crystal & theory & remark & result \\
\hline
Sb28Ge23P14Te35 glass & r2SCAN+rVV10 & a learned potential made the glass; this method failed its lab check; its conductivities tend to be low & Allen–Feldman thermal conductivity κAF at T = 600 K 0.166 W m-1 K-1 \\
64SiO2-36GeO2 glass (mol%) & r2SCAN+rVV10 & a learned potential made the glass; this method failed its lab check; its conductivities tend to be low & Allen–Feldman thermal conductivity κAF at T = 100 K 0.422 W m-1 K-1; Allen–Feldman thermal conductivity κAF at T = 150 K 0.552 W m-1 K-1; Allen–Feldman thermal conductivity κAF at T = 200 K 0.634 W m-1 K-1; Allen–Feldman thermal conductivity κAF at T = 250 K 0.691 W m-1 K-1; Allen–Feldman thermal conductivity κAF at T = 400 K 0.792 W m-1 K-1; Allen–Feldman thermal conductivity κAF at T = 500 K 0.829 W m-1 K-1 \\
70.5SiO2–10.4CaO–13.2Na2O–5.9MgO glass (mol%) & r2SCAN+rVV10 & a learned potential made the glass; this method failed its lab check; its conductivities tend to be low & Allen–Feldman thermal conductivity κAF at T = 100 K 0.443 W m-1 K-1; Allen–Feldman thermal conductivity κAF at T = 150 K 0.595 W m-1 K-1; Allen–Feldman thermal conductivity κAF at T = 200 K 0.696 W m-1 K-1; Allen–Feldman thermal conductivity κAF at T = 250 K 0.766 W m-1 K-1; Allen–Feldman thermal conductivity κAF at T = 400 K 0.889 W m-1 K-1; Allen–Feldman thermal conductivity κAF at T = 500 K 0.934 W m-1 K-1 \\
Si10B75N15 glass (ρ = 2.677 g/cm³) & r2SCAN+rVV10 & a learned potential made the glass; this method failed its lab check; its conductivities tend to be low & Allen–Feldman thermal conductivity κAF at T = 100 K 0.452 W m-1 K-1; Allen–Feldman thermal conductivity κAF at T = 150 K 0.776 W m-1 K-1; Allen–Feldman thermal conductivity κAF at T = 200 K 1.05 W m-1 K-1; Allen–Feldman thermal conductivity κAF at T = 250 K 1.26 W m-1 K-1; Allen–Feldman thermal conductivity κAF at T = 400 K 1.64 W m-1 K-1; Allen–Feldman thermal conductivity κAF at T = 500 K 1.77 W m-1 K-1 \\
amorphous B68H27N5 at 1.881 g/cm³ & r2SCAN+rVV10 & a learned potential made the glass; the alloy has partly unmixed; this method failed its lab check; its conductivities tend to be low & Allen–Feldman thermal conductivity κAF at T = 600 K 1.24 W m-1 K-1 \\
55TiO2-45HfO2 glass (mol%) & r2SCAN+rVV10 & a learned potential made the glass; this method failed its lab check; its conductivities tend to be low & Allen–Feldman thermal conductivity κAF at T = 100 K 0.413 W m-1 K-1; Allen–Feldman thermal conductivity κAF at T = 150 K 0.607 W m-1 K-1; Allen–Feldman thermal conductivity κAF at T = 200 K 0.757 W m-1 K-1; Allen–Feldman thermal conductivity κAF at T = 250 K 0.868 W m-1 K-1; Allen–Feldman thermal conductivity κAF at T = 400 K 1.05 W m-1 K-1; Allen–Feldman thermal conductivity κAF at T = 500 K 1.11 W m-1 K-1 \\
amorphous Si78Mg22 oxynitride with 78% N & r2SCAN+rVV10 & a learned potential made the glass; this method failed its lab check; its conductivities tend to be low & Allen–Feldman thermal conductivity κAF at T = 100 K 0.487 W m-1 K-1; Allen–Feldman thermal conductivity κAF at T = 150 K 0.779 W m-1 K-1; Allen–Feldman thermal conductivity κAF at T = 200 K 1.00 W m-1 K-1; Allen–Feldman thermal conductivity κAF at T = 250 K 1.17 W m-1 K-1; Allen–Feldman thermal conductivity κAF at T = 400 K 1.45 W m-1 K-1; Allen–Feldman thermal conductivity κAF at T = 500 K 1.55 W m-1 K-1 \\
Si33S67 glass & r2SCAN+rVV10 & a learned potential made the glass; this method failed its lab check; its conductivities tend to be low & Allen–Feldman thermal conductivity κAF at T = 100 K 0.163 W m-1 K-1; Allen–Feldman thermal conductivity κAF at T = 150 K 0.194 W m-1 K-1; Allen–Feldman thermal conductivity κAF at T = 200 K 0.213 W m-1 K-1; Allen–Feldman thermal conductivity κAF at T = 250 K 0.227 W m-1 K-1; Allen–Feldman thermal conductivity κAF at T = 400 K 0.247 W m-1 K-1; Allen–Feldman thermal conductivity κAF at T = 500 K 0.253 W m-1 K-1 \\
amorphous Si70Mg30 oxynitride with 31% N & r2SCAN+rVV10 & a learned potential made the glass; this method failed its lab check; its conductivities tend to be low & Allen–Feldman thermal conductivity κAF at T = 600 K 1.35 W m-1 K-1 \\
Ge46S40Te14 glass & r2SCAN+rVV10 & a learned potential made the glass; this method failed its lab check; its conductivities tend to be low & Allen–Feldman thermal conductivity κAF at T = 100 K 0.181 W m-1 K-1; Allen–Feldman thermal conductivity κAF at T = 150 K 0.197 W m-1 K-1; Allen–Feldman thermal conductivity κAF at T = 200 K 0.204 W m-1 K-1; Allen–Feldman thermal conductivity κAF at T = 250 K 0.208 W m-1 K-1; Allen–Feldman thermal conductivity κAF at T = 400 K 0.213 W m-1 K-1; Allen–Feldman thermal conductivity κAF at T = 500 K 0.214 W m-1 K-1 \\
As16Se78Te6 glass & r2SCAN+rVV10 & a learned potential made the glass; this method failed its lab check; its conductivities tend to be low & Allen–Feldman thermal conductivity κAF at T = 600 K 0.135 W m-1 K-1 \\
74SiO2-10.5La2O3-15.5TiO2 glass (mol%) & r2SCAN+rVV10 & a learned potential made the glass; this method failed its lab check; its conductivities tend to be low & Allen–Feldman thermal conductivity κAF at T = 600 K 0.841 W m-1 K-1 \\